DFT results

* ZrHf3N4 (space group P4/mmm): r2SCAN formation energy -1.9 eV per atom
* HgIn2LaSi (space group I4mm): PET-OMat-S (machine-learned potential) formation energy -0.2 eV per atom
* AgPdRhHf (space group Pmmm): HSE06 formation energy -0.7 eV per atom
* V2Ba2Se2OF2 (space group I4/mmm): r2SCAN (remark: not the ground state) formation energy -2.6 eV per atom
* CuPdScMg (space group F-43m): revTPSS formation energy -0.5 eV per atom
* Al2RuTiSc2 (space group I4mm): PBEsol formation energy -0.5 eV per atom
* InGaNAs (space group P3m1): MACE-MPA-0 (machine-learned potential) formation energy 0.0 eV per atom
* GaAgIrTi (space group F-43m): MS0 formation energy -0.4 eV per atom
* Zn3AgKS2O2 (space group Cm): LDA formation energy -1.0 eV per atom
* NiPtHf2Ge2 (space group P-4m2): MS2 (remark: doubtful: it includes the strain energy of another functional's geometry) formation energy -0.9 eV per atom
* NiTaSi (space group F-43m): WC formation energy -0.4 eV per atom
* Sc3Bi2AgSe8 (space group R3m): PBEsol formation energy -1.0 eV per atom
* TiRhPdAg (space group Pmmm): HSE06 formation energy -0.5 eV per atom
* PdZr6Sb (space group Pm-3): WC (remark: doubtful: it includes the strain energy of another functional's geometry) formation energy -0.4 eV per atom
* ZnRb2Se2 (space group Ibam): PBEsol formation energy -1.0 eV per atom
* ScHf2N (space group P6_3/mmc): PBEsol formation energy -0.9 eV per atom
* MoRe2S4Se2 (space group P-6m2): r²SCAN+D3(BJ) (remark: doubtful) formation energy -0.5 eV per atom
* Sn2MgSb2 (space group Cmc2_1): MACE-MPA-0 (machine-learned potential) formation energy -0.1 eV per atom
* Sn3Mo2Sb (space group Fmm2): AM05 (remark: doubtful: it includes the strain energy of another functional's geometry) formation energy -0.1 eV per atom
* NaSbTe2 (space group P4mm): RPA@r²SCAN formation energy -0.5 eV per atom
* ZrScP (space group P4/nmm): HSE06 (remark: doubtful: it includes the strain energy of another functional's geometry) formation energy -1.1 eV per atom
* SnCrCd (space group P4/nmm): LDA (remark: doubtful: it includes the strain energy of another functional's geometry) formation energy 0.3 eV per atom
* Al5In2As7 (space group R3m): r2SCAN formation energy -0.5 eV per atom
* RhMgNaH6 (space group F-43m): RPA@r²SCAN formation energy -0.3 eV per atom